interstitial Au in amorphous Ta40W35Si25, largest-void insertion with ionic relaxation, mean of the per-site values | DFT-r2SCAN (remark: this method missed its lab check; a learned potential made the glass; other atoms move most in some hops; the glass settled further at some sites; single hops understate the barrier to diffusion) | smallest single-jump activation barrier 1.18 eV | insertion energy at the transition state of the easiest hop, with respect to bulk Au 2.42 eV
interstitial Pt in amorphous Ta50N32O18, largest-void insertion with ionic relaxation, mean of the per-site values | RPBE on r2SCAN geometries (remark: the same calculation in r2SCAN missed its lab check; a learned potential made the glass; other atoms move most in some hops; the glass settled further at some sites; single hops understate the barrier to diffusion) | smallest single-jump activation barrier 1.72 eV | insertion energy at the transition state of the easiest hop, with respect to bulk Pt 2.28 eV
an extra Pt atom in amorphous MoN, relaxed from the largest voids, mean over sites | RPBE on r2SCAN geometries (remark: the same calculation in r2SCAN missed its lab check; a learned potential made the glass; other atoms move most in some hops; single hops understate the barrier to diffusion) | smallest single-jump activation barrier 1.42 eV
interstitial Y in amorphous Ni50Ta50, largest-void insertion with ionic relaxation, mean of the per-site values | RPBE on r2SCAN geometries (remark: the same calculation in r2SCAN missed its lab check; a learned potential made the glass; other atoms move most in some hops; single hops understate the barrier to diffusion) | smallest single-jump activation barrier 1.79 eV